{"compound": "CuZnCeO4", "space_group": "I4mm", "method": "DFT-PBEsol", "formation energy [eV per atom]": -1.89}
{"compound": "ZrTa2NbN4", "space_group": "Cmmm", "method": "DFT-PBEsol", "remark": "doubtful: it includes the strain energy of another functional's geometry", "formation energy [eV per atom]": -1.33}
{"compound": "ZnSiN2", "space_group": "P-6m2", "method": "r²SCAN+D3(BJ)", "remark": "doubtful", "formation energy [eV per atom]": 0.28}
{"compound": "ordered Sc0.8Al0.2N", "space_group": "I4/mmm", "method": "rSCAN", "remark": "doubtful: it includes the strain energy of another functional's geometry", "formation energy [eV per atom]": -2.00}
{"compound": "NbWS3Te", "space_group": "P3m1", "method": "DFT (LDA)", "remark": "doubtful: it includes the strain energy of another functional's geometry", "formation energy [eV per atom]": -0.86}
{"compound": "VHfN2", "space_group": "P-6m2", "method": "DFT-PBE", "formation energy [eV per atom]": -1.24}
{"compound": "Zr3NbMo2N6", "space_group": "Cm", "method": "DFT (LDA)", "remark": "doubtful: it includes the strain energy of another functional's geometry", "formation energy [eV per atom]": -1.40}
{"compound": "SnAl3Cr2Ba5", "space_group": "P-6m2", "method": "DFT-PBE", "formation energy [eV per atom]": -0.02}
{"compound": "SnWO5", "space_group": "Pmc21", "method": "DFT-PBE", "formation energy [eV per atom]": -1.77}
{"compound": "BiTl2SbS4", "space_group": "C2/m", "method": "DFT-r2SCAN", "remark": "doubtful: it includes the strain energy of another functional's geometry", "formation energy [eV per atom]": -0.43}
{"compound": "Al2Ga3ScP6", "space_group": "P3m1", "method": "DFT-PBEsol", "formation energy [eV per atom]": -0.52}
{"compound": "Ga16CoMn2Nd4", "space_group": "P4/mmm", "method": "DFT-PBE", "formation energy [eV per atom]": -0.43}
{"compound": "In3P2As", "space_group": "P3m1", "method": "DFT-PBEsol", "formation energy [eV per atom]": -0.20}
{"compound": "IrNi3CuAl5", "space_group": "P4mm", "method": "DFT-r2SCAN", "formation energy [eV per atom]": -0.68}
{"compound": "Pb4SnSe3Te2", "space_group": "Cm", "method": "PW91", "remark": "doubtful: it includes the strain energy of another functional's geometry", "formation energy [eV per atom]": -0.48}
{"compound": "ordered LaAl0.5Ga0.5Se3", "space_group": "P4/mmm", "method": "MACE-MPA-0 (machine-learned potential)", "formation energy [eV per atom]": -1.00}
{"compound": "ZrWS4", "system": "2D sheet", "method": "DFT-r2SCAN", "remark": "doubtful: it includes the strain energy of another functional's geometry", "formation energy [eV per atom]": -1.10}
{"compound": "Sn8Ni2Ba3Li2", "space_group": "C2/m", "method": "DFT-PBE", "formation energy [eV per atom]": -0.49}
{"compound": "Ta3WSi2Ge2", "space_group": "Pm", "method": "vdW-DF-cx", "remark": "doubtful: it includes the strain energy of another functional's geometry", "formation energy [eV per atom]": -0.15}
{"compound": "Mo4CP2", "space_group": "P-62m", "method": "DFT-PBE", "formation energy [eV per atom]": -0.41}
{"compound": "c-Na3PSe4", "method": "PET-OMAD-S (machine-learned potential)", "formation energy [eV per atom]": -0.74}
{"compound": "PbSi4Ge5", "space_group": "Imm2", "method": "DFT-PBEsol", "formation energy [eV per atom]": 0.12}
{"compound": "Ge3SO6", "space_group": "P21/m", "method": "DFT-PBEsol", "remark": "doubtful: it includes the strain energy of another functional's geometry", "formation energy [eV per atom]": -1.24}
{"compound": "IrW3Ti4Si8", "space_group": "Pm", "method": "DFT-PBEsol", "formation energy [eV per atom]": -0.46}
{"compound": "Sn3In3ZrCa", "space_group": "P4mm", "method": "SevenNet-0 (machine-learned potential)", "formation energy [eV per atom]": -0.30}
{"compound": "NaPF4", "space_group": "Cmcm", "method": "DFT-r2SCAN", "formation energy [eV per atom]": -2.52}
{"compound": "Sn2GeSe6", "space_group": "P-31m", "method": "rev-vdW-DF2", "formation energy [eV per atom]": -0.25}
{"compound": "ordered Mg0.4Cd0.2Zn0.4O", "space_group": "R3m", "method": "rSCAN", "remark": "doubtful: it includes the strain energy of another functional's geometry", "formation energy [eV per atom]": -2.04}
{"compound": "WMoO5", "space_group": "Amm2", "method": "DFT-PBE", "remark": "doubtful: it includes the strain energy of another functional's geometry", "formation energy [eV per atom]": -2.02}
{"compound": "IrSrBa2O6", "space_group": "Fm-3m", "method": "DFT (LDA)", "remark": "not the ground state; doubtful", "formation energy [eV per atom]": -2.61}
{"compound": "ordered W0.5Mo0.5S3", "space_group": "P4mm", "method": "DFT-r2SCAN", "formation energy [eV per atom]": -0.15}
{"compound": "K3SbTe4", "space_group": "I-43m", "method": "DFT-PBE", "formation energy [eV per atom]": -0.66}